Relaxed structures from a DFT study of interstitial H in amorphous In-Sn-Zn oxide (In:Sn:Zn = 1:1:1)

They can include metastable forms and reference structures, such as a clean host or a free molecule. Learned potentials proposed many of the starting structures, and made any amorphous part.

A periodic cell (HIn20O90Sn20Zn20, charge +1), relaxed in r2SCAN:
151
Lattice="12.3574 0 0 0 12.3574 0 0 0 12.3574" pbc="T T T"
O 9.556 5.571 0.057
In 10.139 7.699 0.095
O 11.644 1.101 0.173
O 12.276 7.338 0.166
O 11.824 3.95 0.288
O 10.716 9.743 0.352
O 1.951 9.698 0.577
O 8.256 8.858 0.788
In 0.745 5.488 0.883
O 4.152 0.236 0.951
Zn 6.014 0.572 0.955
O 7.181 2.069 1.131
Sn 9.207 10.864 1.108
Zn 0.06 9.683 1.218
O 7.106 11.249 1.269
O 6.724 6.542 1.374
O 4.313 8.599 1.544
In 3.605 10.693 1.516
O 1.225 2.04 1.581
Zn 6.594 4.027 1.595
O 2.432 6.672 1.558
O 4.609 4.448 1.72
Sn 4.722 6.508 1.691
O 9.748 0.286 2.038
Zn 2.851 1.2 2.15
Sn 11.758 1.057 2.193
O 9.814 7.103 2.195
O 12.211 11.43 2.259
O 10.496 2.753 2.352
Sn 7.926 7.693 2.501
Sn 8.633 1.909 2.573
In 10.219 4.862 2.604
O 8.18 4.001 2.697
O 12.232 5.662 2.731
O 0.111 8.603 2.991
O 2.503 11.755 2.989
O 9 10.228 3.102
O 4.955 10.869 3.301
Sn 6.997 10.938 3.283
Zn 3.757 4.068 3.428
O 6.686 8.931 3.368
O 7.19 0.596 3.525
O 4.697 6.764 3.626
In 1.527 7.015 3.568
Zn 11.009 7.524 3.71
In 0.988 10.505 3.767
O 3.29 2.162 3.918
In 4.657 8.815 3.887
O 7.812 6.405 4.024
O 12.141 1.413 4.141
O 2.54 8.938 4.109
O 2.534 5.233 4.322
O 5.679 4.022 4.385
Zn 3.773 12.007 4.454
O 8.906 2.275 4.616
Zn 7.732 3.884 4.666
O 10.323 5.763 4.667
Zn 5.957 5.914 4.808
In 9.807 10.407 5.063
In 1.444 1.959 5.239
O 11.938 10.374 5.307
O 7.435 10.849 5.336
Zn 10.669 1.689 5.402
O 10.015 8.327 5.367
In 7.725 0.743 5.593
O 0.701 6.835 5.587
In 4.738 2.666 5.673
Zn 11.804 5.228 5.741
O 2.056 11.872 5.68
Sn 8.706 6.687 5.828
O 9.677 12.322 5.824
O 4.975 0.019 5.916
O 4.765 9.403 5.981
O 6.62 7.129 6.142
Zn 2.758 8.93 6.056
O 0.887 3.907 6.162
O 8.126 4.803 6.299
Sn 2.368 5.468 6.34
O 3.566 7.115 6.301
Zn 12.026 8.411 6.351
O 6.59 2.204 6.546
O 2.985 2.024 6.636
O 0.011 1.138 6.803
Sn 6.049 10.766 6.823
Sn 0.466 11.421 6.906
O 4.072 4.362 7.009
O 1.317 9.468 7.112
O 10.105 2.363 7.328
Sn 5.16 7.743 7.359
In 3.337 0.157 7.457
O 11.078 4.938 7.556
Zn 10.151 0.278 7.726
O 9.109 7.084 7.793
O 11.135 10.933 7.821
O 7.287 12.066 7.84
In 12.063 3.004 7.995
In 8.751 3.823 7.976
O 6.455 9.168 8.112
O 1.768 6.155 8.193
O 11.827 7.998 8.295
O 4.739 11.252 8.288
Zn 3.178 3.046 8.41
In 6.188 1.457 8.493
O 1.637 11.941 8.493
Zn 5.384 4.64 8.57
O 3.739 8.628 8.686
O 5.765 6.493 8.794
In 1.616 8.22 8.844
Sn 10.754 6.399 8.909
O 4.175 1.487 8.99
O 1.429 3.405 9.065
O 6.889 3.406 9.073
In 8.043 8.184 9.213
O 9.273 0.682 9.354
O 8.976 10.039 9.384
In 11.067 9.784 9.621
O 9.38 4.957 9.652
Sn 4.601 10.066 9.842
O 3.778 4.595 9.851
Sn 7.915 11.616 9.935
Sn 1.752 5.17 9.959
O 0.808 9.64 10.2
O 11.58 2.558 10.286
O 12.019 5.456 10.273
O 10.098 7.813 10.326
O 6.683 0.76 10.423
Sn 1.315 11.586 10.424
O 11.672 11.792 10.424
Zn 5.25 6.957 10.553
O 6.423 10.413 10.658
O 1.942 7.097 10.761
O 3.333 11.304 10.782
Zn 3.895 0.887 11.017
Sn 10.38 0.931 11.004
O 7.131 7.507 10.954
O 1.87 1.057 11.143
Sn 10.47 4.201 11.18
In 7.115 2.622 11.277
O 4.53 8.732 11.327
O 9.221 2.615 11.5
H 0.224 7.38 11.599
O 9.028 11.874 11.702
O 4.963 2.26 11.767
In 4.241 4.146 11.878
O 1.969 4.203 11.88
Zn 7.698 5.944 11.948
Sn 0.723 2.45 11.978
O 6.489 4.479 11.963
O 4.249 6.324 12.088
Zn 6.655 9.122 12.085
Sn 2.863 8.016 12.326

A periodic cell (HIn20O90Sn20Zn20, charge +1), relaxed in HSE06:
151
Lattice="12.3574 0 0 0 12.3574 0 0 0 12.3574" pbc="T T T"
In 10.14 7.701 0.092
O 11.623 1.118 0.182
O 12.266 7.323 0.159
O 11.812 3.96 0.281
O 10.704 9.738 0.397
O 1.957 9.686 0.59
O 8.266 8.837 0.801
In 0.728 5.49 0.883
O 4.162 0.216 0.979
Zn 6.022 0.559 1.006
O 7.187 2.067 1.138
Sn 9.21 10.875 1.119
Zn 0.062 9.708 1.237
O 7.125 11.228 1.276
O 6.713 6.522 1.365
O 4.299 8.586 1.546
In 3.602 10.68 1.525
O 1.214 2.02 1.57
Zn 6.608 4.044 1.582
O 2.419 6.668 1.55
O 4.609 4.466 1.713
Sn 4.716 6.515 1.679
O 9.752 0.299 2.029
Sn 11.758 1.063 2.197
Zn 2.841 1.186 2.168
O 9.802 7.067 2.191
O 12.224 11.447 2.29
O 10.492 2.755 2.367
Sn 7.917 7.653 2.485
Sn 8.635 1.909 2.571
O 8.189 3.993 2.707
In 10.234 4.846 2.673
O 12.236 5.658 2.734
O 0.118 8.606 3.01
O 2.514 11.73 2.999
O 9.011 10.267 3.112
O 4.974 10.839 3.293
Sn 7.011 10.913 3.284
Zn 3.751 4.088 3.425
O 6.709 8.913 3.355
O 7.194 0.571 3.503
O 4.716 6.77 3.607
In 1.527 7.021 3.567
Zn 10.991 7.536 3.701
In 0.993 10.501 3.785
O 3.267 2.196 3.92
In 4.673 8.805 3.885
O 7.816 6.406 4.033
O 12.146 1.443 4.134
O 2.554 8.933 4.113
O 2.546 5.269 4.335
O 5.67 4.022 4.405
Zn 3.779 11.947 4.466
O 8.892 2.249 4.609
Zn 7.719 3.863 4.677
O 10.328 5.771 4.68
Zn 5.957 5.919 4.804
In 9.812 10.406 5.063
In 1.438 1.978 5.24
O 11.939 10.374 5.317
O 7.421 10.851 5.337
Zn 10.664 1.665 5.404
O 9.993 8.332 5.359
In 7.708 0.722 5.566
O 0.716 6.852 5.589
In 4.715 2.68 5.674
O 2.051 11.849 5.68
Zn 11.824 5.261 5.755
Sn 8.705 6.685 5.831
O 9.656 12.309 5.836
O 4.967 12.326 5.924
O 4.788 9.38 5.978
Zn 2.771 8.911 6.06
O 0.907 3.919 6.157
O 6.63 7.098 6.164
O 8.16 4.796 6.296
Sn 2.373 5.479 6.347
O 3.585 7.105 6.324
Zn 12.047 8.424 6.365
O 6.556 2.158 6.517
O 2.984 1.994 6.62
O 0.004 1.139 6.79
Sn 6.051 10.752 6.832
Sn 0.477 11.424 6.904
O 4.041 4.343 7.015
O 1.337 9.473 7.122
O 10.112 2.381 7.34
In 3.351 0.141 7.447
Sn 5.176 7.745 7.365
O 11.113 4.96 7.562
Zn 10.162 0.284 7.729
O 9.123 7.088 7.79
O 11.163 10.946 7.83
O 7.27 12.054 7.858
In 12.059 3.022 7.981
In 8.749 3.825 7.98
O 6.489 9.154 8.083
O 1.783 6.162 8.202
O 11.838 7.998 8.302
O 4.727 11.219 8.282
Zn 3.147 3.024 8.401
In 6.193 1.456 8.481
O 1.638 11.971 8.477
Zn 5.357 4.636 8.582
O 3.757 8.63 8.702
O 5.722 6.486 8.796
Sn 10.764 6.406 8.912
In 1.628 8.225 8.852
O 4.185 1.481 8.965
O 6.887 3.398 9.044
O 1.407 3.42 9.051
In 8.072 8.207 9.198
O 9.286 0.667 9.362
O 8.988 10.054 9.402
O 9.406 4.948 9.625
In 11.081 9.792 9.611
O 3.751 4.574 9.862
Sn 4.578 10.082 9.86
Sn 7.916 11.624 9.934
Sn 1.743 5.17 9.959
O 0.817 9.67 10.174
O 11.577 2.561 10.304
O 12.019 5.459 10.268
O 10.115 7.83 10.318
O 6.698 0.774 10.407
Sn 1.306 11.614 10.395
O 11.672 11.796 10.446
Zn 5.231 7.008 10.543
O 6.412 10.423 10.639
O 1.941 7.099 10.766
O 3.311 11.329 10.764
O 7.13 7.532 10.919
Zn 3.877 0.912 11.004
Sn 10.375 0.936 11.01
O 1.845 1.072 11.135
Sn 10.466 4.205 11.172
In 7.104 2.613 11.284
O 4.499 8.756 11.338
O 9.212 2.624 11.474
H 0.217 7.357 11.598
O 9.029 11.874 11.707
O 4.949 2.273 11.765
O 1.947 4.205 11.878
In 4.235 4.155 11.878
O 6.489 4.47 11.948
Zn 7.682 5.949 11.9
Sn 0.702 2.455 11.982
O 4.248 6.333 12.085
Zn 6.699 9.143 12.063
O 9.543 5.606 12.342
Sn 2.853 8.01 12.333

A periodic cell (HIn20O90Sn20Zn20, charge -1), relaxed in r2SCAN:
151
Lattice="12.3574 0 0 0 12.3574 0 0 0 12.3574" pbc="T T T"
In 10.344 7.74 0.031
Zn 6.415 9.128 0.011
O 9.583 5.548 0.113
O 11.686 1.056 0.221
O 0.134 7.528 0.173
O 11.835 3.991 0.315
O 10.688 9.759 0.612
In 0.788 5.619 0.748
O 8.217 8.891 0.821
O 1.834 9.946 0.816
O 4.179 0.251 1.061
Zn 6.012 0.601 1.142
O 7.162 2.09 1.165
Sn 9.143 10.864 1.175
O 6.696 6.51 1.382
Sn 4.595 6.744 1.443
O 2.471 6.985 1.414
O 7.085 11.256 1.354
O 4.91 8.838 1.535
Zn 12.332 9.836 1.494
In 3.701 10.648 1.539
O 1.225 2.039 1.649
Zn 6.604 4.281 1.587
O 4.589 4.594 1.662
O 9.729 0.34 2.013
Zn 2.856 1.187 2.209
O 9.857 7.154 2.159
Sn 11.739 1.108 2.257
O 10.505 2.79 2.351
In 10.271 4.92 2.438
Sn 7.93 7.668 2.453
O 12.182 11.525 2.541
Sn 8.627 1.959 2.552
O 8.22 4.041 2.635
O 12.312 5.712 2.633
O 2.585 11.756 3.058
O 0.118 8.662 3.153
O 9.04 10.356 3.192
Zn 3.789 4.134 3.333
O 4.655 6.804 3.446
O 5.023 10.86 3.406
Sn 7.041 10.931 3.375
O 7.154 0.615 3.529
In 1.562 7.059 3.498
O 6.885 8.904 3.591
Zn 11.01 7.525 3.724
O 3.296 2.24 3.935
In 4.798 8.796 3.905
In 1.084 10.549 3.914
O 7.842 6.349 3.972
O 2.635 8.948 4.076
O 12.12 1.542 4.196
O 5.707 4.017 4.324
O 2.547 5.268 4.261
Zn 3.83 11.969 4.519
O 8.89 2.291 4.599
Zn 7.771 3.96 4.576
O 10.35 5.777 4.61
Zn 5.925 5.937 4.61
In 9.831 10.409 5.134
In 1.454 1.997 5.258
Zn 10.64 1.718 5.426
O 9.997 8.323 5.395
O 11.953 10.346 5.414
O 7.439 10.912 5.431
In 7.705 0.767 5.574
In 4.74 2.705 5.644
O 0.715 6.841 5.55
Zn 11.801 5.233 5.718
O 2.043 11.782 5.725
Sn 8.684 6.679 5.805
O 9.666 12.345 5.854
O 6.58 7.049 6.035
Zn 2.779 8.909 6.025
O 4.778 9.367 6.001
O 4.975 12.321 6.014
O 0.888 3.907 6.123
O 8.158 4.774 6.254
Sn 2.366 5.456 6.271
O 3.567 7.1 6.314
Zn 12.025 8.367 6.373
O 3.009 1.958 6.629
O 6.566 2.175 6.571
O 0.021 1.114 6.85
Sn 6.042 10.718 6.909
O 4.066 4.344 6.952
Sn 0.458 11.411 6.988
O 1.364 9.418 7.162
O 10.061 2.322 7.345
Sn 5.215 7.686 7.332
In 3.35 0.103 7.504
O 11.069 4.912 7.524
Zn 10.082 0.273 7.754
O 9.042 7.027 7.784
In 8.674 3.78 7.944
O 11.093 10.926 7.865
In 12.006 2.984 8.013
O 6.56 9.081 8.006
O 7.218 12.008 7.981
O 1.715 6.041 8.105
O 11.785 7.952 8.327
O 4.61 11.041 8.327
Zn 3.185 3.005 8.373
In 6.196 1.438 8.541
Zn 5.371 4.63 8.581
O 1.642 11.902 8.56
O 5.867 6.454 8.779
In 1.636 8.093 8.782
O 3.89 8.39 8.832
Sn 10.669 6.337 8.915
O 4.183 1.441 8.992
O 1.406 3.302 9.014
O 6.863 3.375 9.073
In 7.909 8.048 9.309
O 9.278 0.553 9.428
O 8.856 9.938 9.465
O 9.368 4.788 9.627
In 10.938 9.804 9.611
O 3.744 4.475 9.763
Sn 1.708 5.063 9.894
Sn 4.414 10.019 10.007
Sn 7.826 11.526 10.037
O 11.966 5.37 10.244
O 11.573 2.51 10.327
Zn 4.951 7.123 10.409
O 9.714 7.44 10.376
O 1.537 9.589 10.357
O 6.684 0.743 10.489
Sn 1.404 11.631 10.526
O 11.778 11.744 10.469
O 1.981 6.93 10.561
O 6.262 10.342 10.773
H 11.621 8.979 10.921
O 3.409 11.487 10.894
Sn 10.413 0.863 11.048
Zn 3.946 0.977 11.049
O 6.826 7.605 11.045
O 1.895 1.143 11.178
Sn 10.446 4.157 11.207
In 7.15 2.592 11.362
O 3.991 8.778 11.506
O 9.256 2.532 11.583
O 9.044 11.797 11.732
O 4.993 2.31 11.8
In 4.308 4.191 11.838
O 1.96 4.205 11.855
O 6.62 4.485 11.936
Zn 7.683 6.077 11.894
O 4.299 6.23 11.922
Sn 2.014 8.329 12.003
Sn 0.723 2.473 12.053

A periodic cell (HIn20O90Sn20Zn20, charge -1), relaxed in HSE06:
151
Lattice="12.3574 0 0 0 12.3574 0 0 0 12.3574" pbc="T T T"
In 10.35 7.735 0.032
O 9.592 5.553 0.093
O 11.668 1.076 0.228
O 0.136 7.522 0.155
O 11.841 3.991 0.302
O 10.673 9.748 0.639
In 0.78 5.622 0.732
O 8.213 8.889 0.837
O 1.843 9.927 0.823
O 4.187 0.235 1.094
Zn 6.02 0.587 1.207
O 7.176 2.077 1.173
Sn 9.141 10.867 1.184
O 6.692 6.514 1.371
Sn 4.59 6.752 1.435
O 2.468 6.98 1.401
O 7.101 11.245 1.371
O 4.896 8.836 1.522
Zn 12.333 9.861 1.494
O 1.217 2.018 1.635
Zn 6.615 4.309 1.582
In 3.693 10.641 1.553
O 4.59 4.611 1.657
O 9.735 0.344 2.019
Zn 2.849 1.175 2.229
O 9.843 7.141 2.155
Sn 11.741 1.115 2.256
O 10.504 2.795 2.351
Sn 7.922 7.656 2.446
Sn 8.637 1.961 2.548
In 10.278 4.922 2.47
O 8.226 4.036 2.641
O 12.314 5.714 2.613
O 12.197 11.542 2.554
O 2.584 11.734 3.071
O 0.118 8.668 3.159
O 9.04 10.375 3.203
Zn 3.784 4.165 3.332
O 4.673 6.813 3.429
O 5.03 10.837 3.404
Sn 7.043 10.912 3.38
O 7.152 0.594 3.514
In 1.549 7.066 3.491
O 6.884 8.897 3.575
Zn 10.989 7.543 3.72
O 3.271 2.282 3.933
In 4.798 8.79 3.904
In 1.078 10.54 3.925
O 7.843 6.363 3.978
O 2.635 8.939 4.085
O 12.123 1.567 4.188
O 5.698 4.027 4.345
O 2.549 5.309 4.268
Zn 3.821 11.903 4.541
O 8.88 2.268 4.587
Zn 7.761 3.944 4.583
O 10.352 5.785 4.607
Zn 5.928 5.95 4.612
In 9.832 10.408 5.131
In 1.443 2.04 5.252
Zn 10.637 1.693 5.428
O 9.975 8.329 5.394
O 11.945 10.35 5.423
O 7.423 10.912 5.433
In 7.692 0.753 5.547
In 4.714 2.713 5.636
O 0.716 6.852 5.552
Zn 11.801 5.26 5.734
O 2.046 11.724 5.736
Sn 8.68 6.68 5.807
O 9.645 12.332 5.866
Zn 2.787 8.899 6.035
O 4.796 9.35 6.001
O 4.963 12.274 6.024
O 0.899 3.927 6.119
O 6.592 7.035 6.056
O 8.192 4.771 6.248
Sn 2.364 5.474 6.273
O 3.583 7.094 6.329
Zn 12.036 8.373 6.398
O 6.526 2.13 6.531
O 3 1.923 6.604
O 0.021 1.11 6.836
O 4.028 4.324 6.947
Sn 6.042 10.711 6.92
Sn 0.468 11.409 6.986
O 1.365 9.408 7.174
Sn 5.222 7.69 7.338
O 10.068 2.334 7.356
In 3.36 0.09 7.501
O 11.081 4.92 7.536
Zn 10.095 0.275 7.757
O 9.05 7.021 7.784
In 8.692 3.8 7.948
O 11.124 10.936 7.884
In 11.999 2.992 8.011
O 6.572 9.074 8.001
O 7.205 11.998 7.999
O 1.73 6.05 8.11
O 11.79 7.943 8.342
O 4.61 11.029 8.33
Zn 3.159 2.993 8.353
In 6.207 1.443 8.524
O 1.647 11.907 8.55
Zn 5.353 4.624 8.578
O 5.831 6.446 8.77
In 1.638 8.097 8.797
O 3.897 8.41 8.831
Sn 10.677 6.341 8.925
O 4.196 1.445 8.961
O 1.389 3.318 8.999
O 6.87 3.376 9.022
In 7.935 8.067 9.301
O 9.298 0.529 9.44
O 8.861 9.953 9.476
O 9.389 4.787 9.625
In 10.937 9.832 9.627
O 3.728 4.458 9.768
Sn 1.708 5.065 9.891
Sn 4.416 10.028 10.012
Sn 7.828 11.536 10.042
O 11.971 5.366 10.238
O 11.573 2.508 10.338
Zn 4.948 7.137 10.401
O 9.722 7.441 10.378
O 1.53 9.596 10.367
O 6.704 0.764 10.468
Sn 1.408 11.638 10.506
O 11.79 11.755 10.494
O 1.982 6.929 10.564
O 6.261 10.357 10.769
H 11.617 8.991 10.92
O 3.401 11.497 10.873
Zn 3.936 0.997 11.019
O 6.84 7.609 11.015
Sn 10.412 0.868 11.055
O 1.877 1.143 11.172
Sn 10.45 4.156 11.207
In 7.145 2.575 11.388
O 3.978 8.782 11.492
O 9.253 2.537 11.559
O 9.047 11.799 11.742
O 4.983 2.319 11.795
O 1.948 4.205 11.847
In 4.31 4.197 11.836
O 6.631 4.471 11.931
Zn 7.686 6.071 11.87
O 4.323 6.228 11.92
Sn 2.013 8.33 11.999
Sn 0.715 2.471 12.051
Zn 6.431 9.121 12.354

A periodic cell (HIn20O90Sn20Zn20, charge +1), relaxed in r2SCAN:
151
Lattice="12.3574 0 0 0 12.3574 0 0 0 12.3574" pbc="T T T"
O 9.557 5.648 0.065
Zn 6.529 9.151 0.083
O 11.684 0.993 0.234
In 10.273 7.756 0.174
O 11.815 3.955 0.318
O 0.037 7.494 0.283
O 10.714 9.833 0.508
Zn 12.223 10.997 0.575
In 0.763 5.568 0.787
O 1.599 10.06 0.767
O 4.167 0.183 0.914
O 8.319 8.823 0.873
Zn 6.009 0.515 1.103
O 7.113 2.043 1.173
Sn 9.159 10.887 1.206
In 3.664 10.556 1.266
O 6.682 6.507 1.42
Sn 4.569 6.766 1.444
O 2.429 6.998 1.42
O 7.093 11.174 1.358
O 4.975 8.829 1.509
O 1.232 2.048 1.606
Zn 6.562 4.288 1.636
O 4.538 4.626 1.663
O 9.712 0.379 2.025
Zn 2.83 1.083 2.139
H 12.308 8.342 2.06
Sn 11.714 1.256 2.283
O 10.434 2.834 2.328
O 9.867 7.094 2.267
O 12.148 11.655 2.396
Sn 7.927 7.626 2.522
Sn 8.559 1.946 2.587
In 10.238 4.904 2.6
O 8.159 4.013 2.69
O 12.347 5.635 2.696
O 2.594 11.62 2.911
O 0.055 8.488 3.024
O 9.056 10.354 3.202
Zn 3.799 4.011 3.322
O 5.034 10.877 3.378
Sn 7.042 10.916 3.404
O 4.596 6.833 3.459
In 1.655 6.895 3.544
In 1.006 10.42 3.544
O 7.17 0.594 3.562
O 6.885 8.888 3.618
In 4.77 8.844 3.846
O 3.318 2.111 3.908
Zn 10.99 7.415 3.877
O 7.85 6.3 4.022
O 2.555 8.88 4.013
O 12.114 1.654 4.2
O 5.686 4.002 4.336
O 2.613 5.157 4.342
Zn 3.784 11.941 4.453
O 8.9 2.281 4.634
Zn 5.889 5.937 4.596
Zn 7.739 3.926 4.664
O 10.344 5.692 4.7
In 9.843 10.382 5.146
In 1.486 1.917 5.272
O 12.024 10.271 5.263
O 9.995 8.291 5.427
Zn 10.648 1.73 5.467
O 0.698 6.826 5.521
O 7.464 10.891 5.457
In 7.748 0.737 5.615
In 4.755 2.649 5.65
O 2.073 11.907 5.66
Zn 11.839 5.188 5.774
Sn 8.651 6.663 5.878
Zn 2.787 8.888 5.943
O 9.715 12.312 5.891
O 6.576 7.036 6.034
O 4.782 9.321 5.983
O 4.962 12.283 5.994
O 0.913 3.867 6.188
O 8.142 4.77 6.337
Sn 2.424 5.378 6.344
O 3.53 7.095 6.418
Zn 12.104 8.371 6.369
O 6.577 2.147 6.574
O 3.025 1.983 6.662
O 12.335 1.077 6.82
Sn 0.503 11.377 6.845
Sn 6.026 10.706 6.901
O 4.122 4.319 6.989
O 1.442 9.429 7.142
Sn 5.237 7.678 7.343
O 10.098 2.342 7.401
In 3.384 0.096 7.496
O 11.083 4.919 7.581
Zn 10.218 0.26 7.772
O 9.104 7.076 7.849
O 11.229 10.897 7.892
In 12.063 2.975 8.01
In 8.75 3.822 8.026
O 6.575 9.078 8.019
O 7.195 11.983 8.011
O 1.69 6.023 8.128
O 11.871 7.988 8.324
O 4.562 10.936 8.304
Zn 3.21 2.989 8.43
O 1.603 11.934 8.468
In 6.224 1.447 8.556
Zn 5.426 4.596 8.557
O 5.958 6.414 8.734
In 1.725 8.079 8.76
Sn 10.763 6.379 8.942
O 4.208 1.415 8.998
O 3.973 8.299 9.01
O 1.426 3.291 9.083
O 6.917 3.369 9.109
In 7.99 8.124 9.312
O 9.34 0.526 9.421
O 8.947 9.982 9.492
In 11.061 9.688 9.625
O 9.363 4.961 9.689
O 3.764 4.533 9.771
Sn 1.725 5.079 9.93
Sn 7.856 11.537 10.031
Sn 4.471 9.996 10.054
O 11.987 5.362 10.28
O 1.057 9.529 10.318
O 11.565 2.48 10.355
Zn 5.086 6.996 10.357
O 10.142 7.805 10.382
Sn 1.375 11.613 10.386
O 6.697 0.732 10.504
O 1.923 6.971 10.595
O 3.341 11.482 10.732
O 6.292 10.317 10.825
O 11.742 11.538 10.752
O 6.927 7.62 11.032
Sn 10.344 0.908 11.091
Zn 3.905 0.965 11.064
O 1.839 1.089 11.146
Sn 10.432 4.208 11.231
In 7.096 2.59 11.394
O 9.222 2.593 11.565
O 3.7 9.074 11.69
O 4.942 2.337 11.763
In 4.297 4.236 11.848
O 8.991 11.863 11.778
O 1.956 4.212 11.872
Zn 7.649 6.056 11.941
O 4.32 6.321 11.899
Sn 0.714 2.464 12.003
O 6.578 4.487 11.983
Sn 1.8 8.367 12.034

A periodic cell (HIn20O90Sn20Zn20, charge +1), relaxed in HSE06:
151
Lattice="12.3574 0 0 0 12.3574 0 0 0 12.3574" pbc="T T T"
Zn 6.541 9.151 0.069
O 11.658 1.018 0.238
In 10.274 7.753 0.165
O 11.8 3.971 0.311
O 0.042 7.502 0.275
O 10.693 9.823 0.539
Zn 12.223 10.962 0.58
In 0.748 5.577 0.772
O 1.612 10.041 0.757
O 4.172 0.167 0.944
O 8.316 8.808 0.884
Zn 6.013 0.502 1.157
O 7.129 2.028 1.181
Sn 9.158 10.894 1.216
In 3.654 10.551 1.271
O 6.674 6.506 1.41
Sn 4.561 6.769 1.44
O 2.427 6.993 1.413
O 7.11 11.162 1.373
O 4.951 8.828 1.501
O 1.216 2.03 1.595
Zn 6.576 4.311 1.63
O 4.537 4.636 1.662
O 9.718 0.381 2.032
H 12.313 8.35 2.062
Zn 2.819 1.072 2.158
Sn 11.717 1.249 2.283
O 9.854 7.054 2.251
O 10.442 2.828 2.353
O 12.167 11.658 2.389
Sn 7.922 7.602 2.508
Sn 8.568 1.944 2.59
O 8.171 4.005 2.694
In 10.265 4.886 2.657
O 0.002 5.634 2.686
O 2.595 11.594 2.923
O 0.05 8.492 3.023
O 9.061 10.375 3.214
Zn 3.795 4.031 3.328
O 4.617 6.844 3.445
O 5.05 10.862 3.386
Sn 7.051 10.897 3.411
O 7.178 0.573 3.55
In 1.644 6.897 3.537
O 6.891 8.877 3.591
In 1 10.418 3.554
In 4.776 8.842 3.839
O 3.299 2.136 3.915
Zn 10.956 7.441 3.861
O 7.852 6.31 4.03
O 2.553 8.872 4.014
O 12.12 1.639 4.199
O 5.677 4.009 4.364
O 2.62 5.192 4.353
Zn 3.781 11.897 4.47
O 8.886 2.262 4.629
Zn 5.89 5.949 4.603
Zn 7.732 3.919 4.667
O 10.354 5.707 4.699
In 9.844 10.387 5.149
In 1.48 1.913 5.279
O 12.022 10.277 5.271
O 9.968 8.3 5.418
Zn 10.64 1.709 5.461
O 0.713 6.845 5.519
O 7.447 10.891 5.46
In 7.735 0.722 5.596
In 4.735 2.658 5.654
O 2.056 11.909 5.665
Zn 11.859 5.227 5.779
Sn 8.648 6.669 5.881
Zn 2.797 8.853 5.943
O 9.694 12.301 5.908
O 4.796 9.305 5.981
O 4.945 12.243 6.007
O 6.591 7.027 6.055
O 0.926 3.872 6.176
O 8.178 4.773 6.329
Sn 2.43 5.383 6.348
O 3.556 7.077 6.426
Zn 12.127 8.382 6.383
O 6.545 2.103 6.553
O 3.021 1.958 6.654
O 12.315 1.064 6.831
Sn 6.02 10.7 6.91
Sn 0.514 11.373 6.852
O 4.091 4.299 6.995
O 1.457 9.423 7.144
Sn 5.246 7.681 7.346
O 10.106 2.373 7.405
In 3.389 0.088 7.499
O 11.123 4.956 7.577
Zn 10.262 0.28 7.774
O 9.108 7.085 7.849
O 11.257 10.895 7.905
In 12.057 3.011 7.984
In 8.735 3.823 8.025
O 6.582 9.075 8.011
O 7.178 11.973 8.029
O 1.716 6.032 8.131
O 11.879 7.99 8.331
O 4.559 10.93 8.309
Zn 3.181 2.973 8.426
O 1.611 11.929 8.468
In 6.223 1.444 8.55
Zn 5.398 4.593 8.568
O 5.915 6.408 8.73
In 1.731 8.082 8.77
Sn 10.768 6.389 8.942
O 4.212 1.413 8.986
O 3.977 8.324 9.008
O 1.4 3.308 9.066
O 6.908 3.364 9.073
In 8.006 8.151 9.302
O 9.376 0.504 9.429
O 8.954 9.995 9.504
In 11.068 9.695 9.623
O 9.391 4.949 9.655
O 3.74 4.51 9.787
Sn 1.718 5.078 9.928
Sn 7.867 11.549 10.03
Sn 4.47 10.014 10.058
O 11.986 5.371 10.271
O 1.075 9.531 10.316
O 11.561 2.489 10.376
Zn 5.066 7.03 10.352
O 10.159 7.826 10.371
Sn 1.375 11.615 10.379
O 6.73 0.753 10.486
O 1.927 6.966 10.595
O 3.332 11.487 10.734
O 6.291 10.335 10.816
O 11.762 11.522 10.783
O 6.931 7.632 10.998
Sn 10.335 0.924 11.102
Zn 3.882 0.982 11.059
O 1.811 1.091 11.145
Sn 10.432 4.216 11.218
In 7.088 2.578 11.417
O 9.213 2.609 11.538
O 3.701 9.072 11.671
O 4.933 2.341 11.767
O 8.997 11.867 11.784
O 1.929 4.211 11.867
In 4.296 4.237 11.852
Zn 7.634 6.057 11.908
O 4.342 6.313 11.903
Sn 0.691 2.468 12.006
O 6.58 4.474 11.979
Sn 1.81 8.362 12.024
O 9.546 5.684 12.345
